DFT results

hybrid DFT (HSE06) predicts that Ge on Si's site next to interstitial F in diamond cubic Si [Fd-3m] (net spin 1 μB at charge 0 and 0 μB at charge -1, in a metastable form at charge -1) (remark: one charge is never the lowest (negative U); it has rearranged away from the named sites; the pair isn't bound at some charges; one charge would lose its carrier to a band; such energies were too low in their lab check) has a vertical photoionization energy (electron release from charge -1) of 0.14 eV and a vertical emission energy if radiative (hole capture at charge -1) of 1.00 eV.